Simulation summary

ωB97M-V//ωB97X-D3(BJ) gives the gas-phase dissociation Al(nPr)Cl2 → AlCl2 + nPr (remark: not checked against measurements) a bond dissociation energy at 0 K of 3.46 eV.
optB88-vdW//r2SCAN+rVV10 gives the reaction [C8H17S]* + MoO2Cl2 → Cl* + [C8H17S]MoO2Cl at a full inhibitor layer of 1-octanethiol (bound by OctSH + OH* → C8H17S* + H2O; 4.5 per nm²), less one molecule per cell, on amorphous Al2O3 with 7.2 OH per nm² (1.11 nm² cell) (remark: not checked against measurements; from a constrained structure, not a true saddle; one patch of a glass that a learned potential made; the slab has a lower form; the true top may be higher) a transition-state energy (relative to the separated reactants) of -0.40 eV and an activation barrier (from the adsorbed state) of 0.41 eV.
HSE06 gives the vacancy-Ga pair (V_Zn–Ga_Zn) in ZnO (charge 0, spin 1/2, about C1 symmetry, nucleus: O with 4 Zn at 1.96 to 1.99 Å, 3.01 Å from the atom with the most spin, the higher in isotropic coupling's size of 2 such) a principal ¹⁷O hyperfine value (smallest in size) of 1.45 MHz, a principal ¹⁷O hyperfine value (middle in size) of 1.52 MHz, a principal ¹⁷O hyperfine value (largest in size) of -15.8 MHz and a core-polarization part of the isotropic ¹⁷O hyperfine coupling of 4.79 MHz.
r²SCAN predicts that the Ta_Cu-H_i pair in Cu (Fm-3m, no. 225) (108-site cell, d_pair = 4.05 Å, 1 host neighbor in common, CN(H–Cu) = 6) has a change in the relaxation volume on pairing of 0.2 Å³, a largest displacement of a host atom of 0.07 Å, a Bader charge of Ta of 1.16 e, a shortest Ta-Cu distance of 2.58 Å, a displacement of Ta off the lattice site of 0.02 Å and a Bader charge of H of -0.29 e.
r2SCAN ΔSCF on r2SCAN+rVV10 geometries gives an O atom (bonded to 3 Ir of the surface) of reacted N2O (split into N2 (on Ir) and O (on Ir)) on Ir(111), with a quarter layer of O in fcc hollows (2×2) (coverage 0.98 per nm²) (remark: other products may be lower) a core-level O 1s binding energy (from the Fermi level, calibrated to one measured line) of 529.83 eV.
PBE0-D3(BJ)/SMD//B3LYP-D4 predicts that the aqueous cleavage of the Si-N bond of Si(NH2)3-NHSiH3 (a cluster model of silicon nitride) by HF with HCl (3 further explicit waters, etchant at 1 mol/L, its parts already together, associative path) (remark: this method missed its lab check) has a Gibbs energy of the product complex relative to the separated reactants (25 °C) of -143.3 kJ/mol.
r2SCAN-D4//PBE0-D3(BJ) gives the gas-phase reaction BiH2(NH2) → BiH + NH3 (remark: not checked against measurements; spin-orbit coupling is treated only roughly) a reaction enthalpy at 298 K of -27.2 kJ/mol.
ωB97M-V//r2SCAN+rVV10 predicts that SF4(ads) on surface-fluorinated monoclinic-phase HfO2(-111) with 18.3 F per 100 Å² (non-dissociative adsorption, θ = 0.76 nm⁻²) (remark: not checked against measurements; partly dissociated, with a bond stretched by over 18%; the surface is metastable, as it has a lower form; at best metastable, as a reacted form is lower in r2SCAN+rVV10; a bond of the surface opens) has an adsorption energy (negative if bound) of -1.01 eV.
r2SCAN+rVV10 gives the P21/c monoclinic phase of ZrO2 with La dopants at 12.5% of cation sites and charge-neutralizing O vacancies at 3.12% of sites (cell and ions relaxed to zero stress, single Zr28La4O62 SQS cell) an effective coordination number of La of 6.6, a mean bond length of La of 2.399 Å, an effective coordination number of Zr of 6.5, a mean bond length of Zr of 2.139 Å, an effective coordination number of O of 3.3 and a mean bond length of O of 2.153 Å.
r²SCAN predicts that ZrO2:Ba (Pca2₁, 3.12% cation-site substitution, 1.56% of O sites vacant for charge balance) (one Zr31BaO63 quasi-random supercell as a single-domain (111) film, equibiaxial strain of +3%, Voigt axes set with 1 on the long axis and 3 on the polarization vector counted from the fluorite structure) (remark: not checked against measurements) has a piezoelectric constant d33,f of a clamped film (along its normal) of 0.15 pm/V.
r²SCAN predicts that wurtzite-type GaN with zinc substituted on 16.7% and hafnium on 16.7% of the cation sites ((0001) film, in-plane biaxial strain 0%, a single quasi-random Ga32Zn8Hf8N48 configuration) (remark: the same calculation in r2SCAN+rVV10 missed its lab check) has an optical permittivity perpendicular to c of 5.89 and an optical permittivity along c of 6.08.
HISS predicts that V_O + S near the interface of a-HfO2 on a-In3GaZn2O8 (0.5 Å from interface 1 on the amorphous In3GaZn2O8 side) (remark: one site in one model; one charge is only metastable; the glass itself may hold the carrier; includes a wider rearrangement of the stack; the same calculation in HSE06 missed its lab check) has a transition level above valence band of amorphous In3GaZn2O8 (+4/+3) of 3.55 eV.
ωB97X-D3(BJ) gives gaseous AlCl3(py)⁺ (doublet, cation of: trichloro(pyridine)aluminium) a zero-point energy of 2.652 eV.
PBE0-D3(BJ)//ωB97X-D3(BJ) predicts that the electron-impact fragmentation of MoO2Cl(NH2) gas into the cation MoOCl(NH2)⁺ and the atomic anion O⁻ (remark: not checked against measurements) has a thermochemical threshold energy at 0 K of 12.95 eV.
ωB97X-D3(BJ) gives gaseous PtBr2⁺ (doublet, cation of: platinum dibromide) (remark: a ground state's spin is unsure) a zero-point energy of 0.041 eV.
HSE06 on r2SCAN geometries gives an H atom (neighbours Zn at 1.77 Å (which has 4 O), In at 1.94 Å (4 O), Zn at 1.95 Å (3 O); nearest O at 2.54 and 2.61 Å) at an O vacancy holding two H (charge +1; as two H on metals; the missing O was bonded to 2 In and 2 Zn; nearest metals Zn at 2.0 Å, In at 2.0 Å, Zn at 2.2 Å, In at 2.9 Å and Ga at 3.0 Å) in amorphous In-Ga-Zn oxide (In:Ga:Zn = 1:1:4) (remark: a learned potential made the glass; the structure isn't a minimum in HSE06; this form is never the stable one in HSE06) a net s spin on the atom (in its PAW sphere) of 0.017 electrons.
DD-PBE0 on HSE06 geometries gives Ge on Hf's site in HfZrO4 (Pc) (polar orthorhombic phase, Hf and Zr in alternate (001) planes, charge +1, spin 1/2, about C1 symmetry, nucleus: O with 1 Ge at 1.98 Å, 1 Hf at 2.09 Å and 1 Zr at 2.24 Å, 2.32 Å from the atom with the most spin) an isotropic ¹⁷O hyperfine coupling a of -41.3 MHz, an axial ¹⁷O hyperfine coupling b (A∥ = a + 2b) of -44.6 MHz, a quadrupole coupling eQVzz/h of ¹⁷O of -3.84 MHz and a net spin on the atom (in its Voronoi cell) of 0.268 electrons.
r²SCAN predicts that 1L-SnTe in the SnS-type phase (at -2% strain along the armchair axis with the other axis held, in a form with no polar shift, on the polar form's lattice) (remark: not checked against measurements) has an energy relative to the polar form of 15.02 meV per 4-atom cell.
transition-state theory on HSE06-D3(BJ)//r2SCAN+rVV10 predicts that tetrakis(dimethylamido)hafnium adsorbed on a full inhibitor layer of bis(dimethylamino)dimethylsilane (bound by SiMe2(NMe2)2 + H* → SiC4H12N* + C2H7N; 2.0 per nm²), less one molecule per cell, on OH- and NH-terminated β-Si3N4(0001) (6.0 OH/nm², 6.0 NH/nm²) (cell footprint 1.50 nm²) (remark: not checked against measurements; the slab has a lower form; with estimated vibrations) has a Arrhenius activation energy of molecular desorption (250 °C) of 1.10 eV, a log10 of the rate constant of molecular desorption in s⁻¹ (150 °C) of 6.0, a log10 of the rate constant of molecular desorption in s⁻¹ (250 °C) of 8.5 and a log10 of the rate constant of molecular desorption in s⁻¹ (350 °C) of 10.2.
r2SCAN+rVV10 gives the reaction Si-O + H2O → Si-OH + H-O of one molecule with one Si-O bond in low-density amorphous SiO2 (at the saddle point for breaking a typical 1.63 Å bond between the Si under attack (4 O neighbors) and the leaving O (2 Si neighbors, bond angle 136°)) (remark: the glass is a bond-switching model) a Bader charge of the attacked Si of 3.26 e, a Bader charge of the leaving O of -1.54 e, a Bader charge of the molecule's O of -1.41 e and a Bader charge of the transferred H of 0.67 e.
transition-state theory on rev-vdW-DF2//r2SCAN+rVV10 (no better than guessing on published processes) gives the initial uptake of MoCl5 after the inhibitor butanal (100 Pa; a layer with a one-molecule gap in each cell wherever it stays) on clean Mo(110) vs. a-Si3N4, σ(NH2) = 4.3 nm⁻², σ(NH) = 4.3 nm⁻² (precursor partial pressure 10 Pa) (remark: this method missed its lab check on sticking probabilities; first steps on ideal surfaces, not a film's selectivity; one patch of a glass that a learned potential made; the limits are for a further step that takes 1 s or no time; the slab has a lower form; this approach missed its lab check on selectivity; uptake on Mo(110) is rough; uptake on Si3N4 may be too high) a lower limit of log10 of the uptake rate on Mo(110) over that on Si3N4 (250 °C) of -5.7, a lower limit of log10 of the uptake rate on Mo(110) over that on Si3N4 (400 °C) of -4.9, a lower limit of log10 of the uptake rate on Mo(110) over that on Si3N4 (550 °C) of -6.1, a upper limit of log10 of the uptake rate on Mo(110) over that on Si3N4 (250 °C) of 0.0, a upper limit of log10 of the uptake rate on Mo(110) over that on Si3N4 (400 °C) of 0.5 and a upper limit of log10 of the uptake rate on Mo(110) over that on Si3N4 (550 °C) of 1.2.
harmonic transition-state theory on rev-vdW-DF2 predicts that the reaction MoF6* + B* → MoF5* + BF* on Mo(110) (remark: this method missed its lab check on barriers; further bonds break past the saddle) has a log10 of the backward rate constant in s⁻¹ (300 °C, per site at unit coverages) of -13.6.
r²SCAN gives fluorite CoSi2 Σ11 (113)[1-10] STGB containing Sn substituted for Si (solute coverage 2.13 atoms/nm²) a shortest Sn-Co distance of 2.54 Å, a shortest Sn-Si distance of 2.71 Å and an expansion normal to the boundary, relative to the clean one of 0.17 Å.
PBEsol predicts that zb-GaN:Gd with Gd on 8.33% of cation sites (cell and ions relaxed to zero stress, single Ga44Gd4N48 SQS cell) (remark: not checked against measurements) has an energy relative to the wurtzite phase of 21.0 meV per formula unit.